{"formula": "tetragonal P4mm PbZr0.5Ti0.5O3(001) ferroelectric capacitor with Al(001) electrodes under short-circuit boundary conditions", "case": "16 cation planes thick, ending in (Zr,Ti)O2 below and PbO above, ordered alloy, fcc Al strained to fit the film, abrupt single-domain model", "xc": "PBEsol with a finer k-mesh on r²SCAN+rVV10 geometries", "remark": "not checked against measurements; an electrode reconstructed", "Eup − E_down per unit area [J/m2]": -0.92}
{"formula": "a shorted capacitor of tetragonal (P4mm) PbZr0.5Ti0.5O3 (001) between Cu(001) electrodes", "case": "16 cation planes thick, ending in (Zr,Ti)O2 below and PbO above, ordered alloy, fcc Cu strained to fit the film, single domain", "xc": "LDA on r²SCAN+rVV10 geometries", "remark": "not checked against measurements; an interface reacted", "Eup − E_down per unit area [J/m2]": -0.79}
{"formula": "wurtzite Al0.67Sc0.33N(0001) thin-film capacitor with its top and bottom Mo(110) electrodes shorted together", "case": "8 cation planes thick, ordered alloy with zigzag chains of the rarer cation, bcc Mo strained to fit the film, abrupt single-domain model, with Al in place of all the outermost cations at its top interface", "xc": "PBEsol with a finer k-mesh on r²SCAN+rVV10 geometries", "remark": "not checked against measurements", "Eup − E_down per unit area [J/m2]": 0.03}
{"formula": "hexagonal wurtzite Al0.67Sc0.33N(0001) slab between the Ti-terminated (111) surfaces of two TiN electrodes shorted together", "case": "8 cation planes thick, ordered alloy with zigzag chains of the rarer cation, rock-salt TiN strained to fit the film, abrupt single-domain model, with Ta in place of the metal of the electrode's first plane at its top interface", "xc": "PBEsol with a finer k-mesh on r²SCAN+rVV10 geometries", "remark": "not checked against measurements; the electrode is strained by up to 5.6%; an electrode reconstructed", "Eup − E_down per unit area [J/m2]": -0.78}
{"formula": "(0001)-oriented wurtzite-type Al0.67Sc0.33N between Ru(0001) electrodes at zero bias", "case": "8 cation planes thick, ordered alloy with zigzag chains of the rarer cation, hcp Ru strained to fit the film, abrupt single-domain model, with 1 N added for each outermost cation at its top interface", "xc": "PBEsol with a finer k-mesh on r²SCAN+rVV10 geometries", "remark": "not checked against measurements", "Eup − E_down per unit area [J/m2]": -2.51}
{"formula": "orthorhombic (Pca2_1) Hf0.5Zr0.5O2(111) ferroelectric capacitor with Ru(0001) electrodes at zero bias", "case": "6 cation planes thick, ordered alloy, hcp Ru strained to fit the film, abrupt single-domain model, polarization counted from cubic fluorite, with Al in place of the metal of the electrode's first plane at its top interface", "xc": "PBEsol with a finer k-mesh on r²SCAN+rVV10 geometries", "remark": "not checked against measurements", "Eup − E_down per unit area [J/m2]": 0.27}
{"formula": "shorted metal-ferroelectric-metal structure of Pca2_1 HfO2(001) with Ti-terminated TiN(111) as top and bottom electrodes", "case": "8 cation planes thick, rock-salt TiN strained to fit the film, abrupt single-domain model, polarization counted from cubic fluorite, with 1/2 O removed for each outermost cation at its top interface", "xc": "PBEsol on r²SCAN+rVV10 geometries", "remark": "not checked against measurements", "Eup − E_down per unit area [J/m2]": -0.11}
{"formula": "shorted metal-ferroelectric-metal structure of Pca2_1 Hf0.5Zr0.5O2(001) with O-terminated RuO2(100) as top and bottom electrodes", "case": "8 cation planes thick, ordered alloy, rutile RuO2 strained to fit the film, abrupt single-domain model, polarization counted from cubic fluorite, with 1/2 H added for each outermost cation at its top interface", "xc": "r²SCAN+rVV10", "remark": "not checked against measurements; an electrode reconstructed; an energy is sensitive to spin", "Eup − E_down per unit area [J/m2]": 0.35}
{"formula": "orthorhombic (Pca2_1) ZrO2(001) ferroelectric capacitor with Mo(110) electrodes at zero bias", "case": "8 cation planes thick, bcc Mo strained to fit the film, abrupt single-domain model, polarization counted from cubic fluorite, with 1 O added for each outermost cation at its top interface", "xc": "r²SCAN+rVV10", "remark": "not checked against measurements; an energy is sensitive to the k-mesh", "Eup − E_down per unit area [J/m2]": -0.34}